According to PET-MAD-S 1.6 (machine-learned potential), BiCsF6Na2 (space group R3) has a Hill-averaged shear modulus GH of 13.19 GPa, a Young's modulus E in the Hill approximation of 34.72 GPa, an elastic modulus C11 of 54.78 GPa, an elastic modulus C12 of 27.62 GPa, an elastic modulus C13 of 21.63 GPa and an elastic modulus C33 of 38.72 GPa. According to r²SCAN50+SOC, PbSeSnTe3Zn2 (space group Pm) has a mean atomic volume of 31.1 Å³ per atom. According to DFT (PBEsol), GeMgN2 (space group R3m) has a bulk elastic modulus of 138 GPa. At the DFT (PBEsol) level, AsLiRhY (space group F-43m) shows a conduction-band effective mass of 0.42 m_e.